{"compound": "RuRhNi2Al4", "space_group": "P4/mmm", "system": "Co substituting for Ru, 1 in 4", "method": "DFT (r2SCAN)", "a-axis length [Å]": 4.129, "unit cell dimension c [Å]": 5.852, "⟨d_NN⟩ (dopant site, 8-fold coordination) [Å]": 2.491, "ΔV_atom/V_atom [%]": -0.601}